Simulation summary

| Compound | System | Functional | Remark | Result |
|---|---|---|---|---|
| H2O adsorbed on a clean 4H-SiC (11-20) slab | intact molecule, surface coverage 0.93 nm^-2 | ωB97M-V//r²SCAN+rVV10 | the same calculation in r2SCAN+rVV10 missed its lab check; the search probably missed a loosely bound state; at best metastable, as a reacted form is lower in r2SCAN+rVV10 | E_slab+ads − E_slab − E_ads,free 2.44 eV |
| gas-phase ligand exchange Ru(CH3)Cp(CO)2 + BH3 → RuHCp(CO)2 + BH2CH3 | - | PBE0-D3(BJ)//ωB97X-D3(BJ) | not checked against measurements | 298 K activation enthalpy for the singlet channel measured from the separated-reactant asymptote 68.8 kJ/mol |